First-principles data

compound & space group & system & theory & result \\
\hline
O4 Sn1 Zr1 & I4$_1$/a & - & MACE-MPA-0 (machine-learned potential) & formation energy -2.60 eV/atom \\
2H-tantalum disulfide & - & freestanding sheet, 2-layer stack & r²SCAN & density of states within about 0.2 eV of the Fermi level 0.723 states/eV per atom \\
Ir1 Mn3 & - & thin (0001)-oriented layer, thickness: approx. 8 Å & r²SCAN & density of states within about 0.2 eV of the Fermi level 1.068 states/eV per atom \\
Al2 Ni1 Ru1 & P4mm & Sn at the Al position (site 4 of 6), 16.7% Sn doping & GGA-PBE & lattice constant a 3.034 Å; lattice constant c 17.61 Å; mean distance from the doped site to its 14 nearest neighbours 2.877 Å; change in volume per atom 4.707 % \\